Within HSE06, the point defect Vac_Se (q = 0) (site 2 of 3) in monoclinic Sn2Se3 (Cc, No. 9) (30-atom cell, Se-rich) (remark: doubtful: it includes the strain energy of another functional's geometry) is found to have a formation enthalpy of 0.9 eV. a tetragonal In4Ag(110) slab (I4/m, No. 87) (14.6 Å film) was studied in HSE06, where its theoretical E_gap equals 0.0 eV.